Compound  System  Functional  Mean length of its N-Mo bonds to the surface (before the kick) [Å]  Bader charge of the kicked N (before the kick) [e]  Mean Bader charge of the Mo bonded to it (before the kick) [e]
(110)-oriented molybdenum with 1.2 × 10¹⁴ nitrogen atoms/cm² added to its bare surface  recoil ejection of N from the surface, nitrogen at the very top of the slab, attached through 4 N–Mo bonds, recoiling perpendicularly outward, 0 K, 0.84 nm² cell  DFT (r2SCAN)  2.22  -1.14  0.23